Computed values

* Co impurity at the fcc Cu Σ9 (221)[11̄0] symmetric tilt GB, substituting for Cu, 1.3 solute atoms per nm²: r2SCAN (remark: the solute's site lies off the boundary plane) net Bader charge of the Co solute atom 0.20 e, Co dopant magnetic moment 1.83 μB